Relaxed structures from a DFT study of CH2CCH2 adsorbed on Si-terminated NiSi2(111) precovered with 5.2 CH3 per nm²

They can include metastable forms and reference structures, such as a clean host or a free molecule. Learned potentials proposed many of the starting structures, and made any amorphous part.

A slab (C9H22Ni36Si72), relaxed in rev-vdW-DF2 with the first 54 atoms held:
139
Lattice="11.5344 0 0 -5.7672 9.9891 0 0 0 27.5" pbc="T T F"
Si 0 2.22 6
Si 3.845 2.22 6
Si 7.69 2.22 6
Si -1.922 5.55 6
Si 1.922 5.55 6
Si 5.767 5.55 6
Si -3.845 8.879 6
Si 0 8.879 6
Si 3.845 8.879 6
Ni 1.922 1.11 6.785
Ni 5.767 1.11 6.785
Ni 9.612 1.11 6.785
Ni 0 4.44 6.785
Ni 3.845 4.44 6.785
Ni 7.69 4.44 6.785
Ni -1.922 7.769 6.785
Ni 1.922 7.769 6.785
Ni 5.767 7.769 6.785
Si 0 0 7.57
Si 3.845 0 7.57
Si 7.69 0 7.57
Si -1.922 3.33 7.57
Si 1.922 3.33 7.57
Si 5.767 3.33 7.57
Si -3.845 6.659 7.57
Si 0 6.659 7.57
Si 3.845 6.659 7.57
Si 1.922 1.11 9.139
Si 5.767 1.11 9.139
Si 9.612 1.11 9.139
Si 0 4.44 9.139
Si 3.845 4.44 9.139
Si 7.69 4.44 9.139
Si -1.922 7.769 9.139
Si 1.922 7.769 9.139
Si 5.767 7.769 9.139
Ni 0 0 9.924
Ni 3.845 0 9.924
Ni 7.69 0 9.924
Ni -1.922 3.33 9.924
Ni 1.922 3.33 9.924
Ni 5.767 3.33 9.924
Ni -3.845 6.659 9.924
Ni 0 6.659 9.924
Ni 3.845 6.659 9.924
Si 0 2.22 10.709
Si 3.845 2.22 10.709
Si 7.69 2.22 10.709
Si -1.922 5.55 10.709
Si 1.922 5.55 10.709
Si 5.767 5.55 10.709
Si -3.845 8.879 10.709
Si 0 8.879 10.709
Si 3.845 8.879 10.709
Si -1.891 3.312 12.288
Si 1.962 3.317 12.291
Si 5.792 3.303 12.294
Si -3.798 6.643 12.284
Si 0.042 6.644 12.291
Si 3.873 6.64 12.276
Si -5.728 9.985 12.284
Si -1.88 9.976 12.312
Si 1.943 9.97 12.294
Ni 0.037 2.217 13.028
Ni 7.719 2.199 13.039
Ni -1.874 5.527 13.028
Ni 1.964 5.534 13.025
Ni 5.805 5.526 13.013
Ni -3.811 8.862 13.046
Ni 3.875 8.866 13.014
Ni 3.871 2.215 13.072
Ni 0.045 8.845 13.073
Si 5.792 7.746 13.727
Si 1.95 1.096 13.825
Si 5.798 1.088 13.81
Si 9.648 1.094 13.782
Si 0.052 4.432 13.8
Si 3.885 4.436 13.846
Si 7.729 4.42 13.782
Si -1.887 7.743 13.821
Si 1.975 7.744 13.854
Si 5.857 5.519 15.405
Si 3.914 8.868 15.406
Si 0.059 2.23 15.472
Si 7.735 2.178 15.515
Si -1.822 5.501 15.476
Si 1.995 5.522 15.466
Si -3.755 8.871 15.483
Si 3.9 2.233 15.557
Si 0.095 8.821 15.56
Ni 9.675 1.087 16.028
Ni 0.091 4.424 16.047
Ni 7.767 4.405 16.03
Ni 5.842 7.749 15.967
Ni 1.961 1.101 16.086
Ni 5.806 1.066 16.052
Ni 3.951 4.493 16.119
Ni -1.86 7.716 16.079
Ni 2.072 7.728 16.129
Si -1.845 3.306 16.904
Si 2.001 3.335 16.949
Si 5.846 3.303 16.934
Si -3.781 6.605 16.866
Si -5.727 9.977 16.868
Si -1.88 9.952 16.932
Si 1.994 9.972 16.938
Si 0.091 6.628 16.953
Si 3.999 6.683 17.065
C 5.472 7.534 18.015
C 6.664 6.753 18.504
C 5.392 8.957 18.504
C 5.82 3.237 18.849
C -1.798 3.309 18.807
H 6.433 5.716 18.775
H 4.378 9.275 18.775
C -2.037 9.855 18.83
C 7.689 0.01 18.853
C 2.068 3.345 18.852
C 0.044 6.686 18.857
H -2.962 9.31 19.074
H 6.647 0.129 19.18
H 5.39 2.28 19.175
H -0.933 2.73 19.163
H 2.998 2.868 19.191
H 8.825 2.856 19.22
H -1.716 4.337 19.189
H 2.063 4.38 19.226
H -0.947 6.388 19.229
H 0.251 7.71 19.199
H 8.274 0.847 19.259
H 3.668 0.866 19.282
H 1.216 2.799 19.282
H 6.835 3.314 19.264
H 5.204 4.05 19.258
H 0.807 6.021 19.285
H 2.31 9.058 19.268
H -1.192 9.312 19.276
H 7.175 7.232 19.355
H 6.062 9.16 19.355

A slab (C9H22Ni36Si72), relaxed in rev-vdW-DF2 with the first 54 atoms held:
139
Lattice="11.5344 0 0 -5.7672 9.9891 0 0 0 27.5" pbc="T T F"
Si 0 2.22 6
Si 3.845 2.22 6
Si 7.69 2.22 6
Si -1.922 5.55 6
Si 1.922 5.55 6
Si 5.767 5.55 6
Si -3.845 8.879 6
Si 0 8.879 6
Si 3.845 8.879 6
Ni 1.922 1.11 6.785
Ni 5.767 1.11 6.785
Ni 9.612 1.11 6.785
Ni 0 4.44 6.785
Ni 3.845 4.44 6.785
Ni 7.69 4.44 6.785
Ni -1.922 7.769 6.785
Ni 1.922 7.769 6.785
Ni 5.767 7.769 6.785
Si 0 0 7.57
Si 3.845 0 7.57
Si 7.69 0 7.57
Si -1.922 3.33 7.57
Si 1.922 3.33 7.57
Si 5.767 3.33 7.57
Si -3.845 6.659 7.57
Si 0 6.659 7.57
Si 3.845 6.659 7.57
Si 1.922 1.11 9.139
Si 5.767 1.11 9.139
Si 9.612 1.11 9.139
Si 0 4.44 9.139
Si 3.845 4.44 9.139
Si 7.69 4.44 9.139
Si -1.922 7.769 9.139
Si 1.922 7.769 9.139
Si 5.767 7.769 9.139
Ni 0 0 9.924
Ni 3.845 0 9.924
Ni 7.69 0 9.924
Ni -1.922 3.33 9.924
Ni 1.922 3.33 9.924
Ni 5.767 3.33 9.924
Ni -3.845 6.659 9.924
Ni 0 6.659 9.924
Ni 3.845 6.659 9.924
Si 0 2.22 10.709
Si 3.845 2.22 10.709
Si 7.69 2.22 10.709
Si -1.922 5.55 10.709
Si 1.922 5.55 10.709
Si 5.767 5.55 10.709
Si -3.845 8.879 10.709
Si 0 8.879 10.709
Si 3.845 8.879 10.709
Si -1.881 3.326 12.286
Si 1.956 3.342 12.303
Si 5.795 3.315 12.285
Si -3.82 6.642 12.293
Si 3.859 6.628 12.287
Si 0.023 6.651 12.3
Si -5.731 9.969 12.289
Si -1.896 9.979 12.303
Si 1.948 9.956 12.284
Ni 0.046 2.219 13.028
Ni 3.877 2.223 13.044
Ni 7.727 2.202 13.01
Ni -1.895 5.533 13.037
Ni 5.792 5.522 13.028
Ni 3.873 8.836 13.022
Ni 0.031 8.865 13.047
Ni 1.928 5.558 13.08
Ni -3.816 8.857 13.05
Si 9.653 1.08 13.688
Si 1.963 1.1 13.791
Si 5.8 1.102 13.791
Si 3.861 4.44 13.834
Si 7.715 4.423 13.791
Si -1.881 7.746 13.806
Si 5.798 7.734 13.811
Si 0.023 4.428 13.875
Si 1.949 7.772 13.897
Si 7.81 2.159 15.413
Si 0.11 2.215 15.502
Si 3.93 2.227 15.526
Si -1.893 5.529 15.52
Si 5.816 5.481 15.472
Si 1.915 5.563 15.549
Si -3.784 8.848 15.514
Si 3.92 8.807 15.454
Si 0.052 8.87 15.532
Ni 9.777 1.024 15.889
Ni 2.026 1.093 16.036
Ni 5.865 1.114 16.034
Ni 7.742 4.364 16.032
Ni -1.866 7.744 16.05
Ni -0.014 4.403 16.146
Ni 3.85 4.454 16.087
Ni 5.837 7.69 16.065
Ni 1.98 7.817 16.189
Si 9.587 3.151 16.948
Si 5.817 3.315 16.945
Si -3.786 6.591 16.914
Si 3.905 6.656 16.937
Si -5.667 9.939 16.86
Si -1.835 9.978 16.911
Si 7.844 0.144 16.954
Si 1.963 3.303 16.96
Si 0.032 6.651 16.991
C 9.118 2.304 18.615
C 8.307 0.988 18.661
C 5.722 3.419 18.846
C 7.731 6.489 18.813
C -5.656 9.876 18.761
C -1.75 9.958 18.818
C 1.943 3.318 18.861
C 0.062 6.716 18.892
H 5.237 4.364 19.133
H 6.747 6.128 19.144
H 5.133 9.147 19.112
H -4.664 9.551 19.106
H -0.702 9.884 19.144
H 8.891 0.241 19.226
H -0.11 0.874 19.189
H 3.583 0.887 19.236
H 7.379 1.15 19.237
H 1.02 2.852 19.237
H 1.985 4.36 19.213
H -3.035 5.783 19.164
H 0.038 7.761 19.234
H -2.301 9.098 19.223
H 5.13 2.587 19.252
H 2.811 2.787 19.274
H 6.732 3.386 19.281
H -0.798 6.179 19.32
H 0.992 6.257 19.257
H -3.624 7.472 19.27
C 9.553 2.849 19.767
H -1.395 3.773 19.781
H 9.349 2.388 20.741
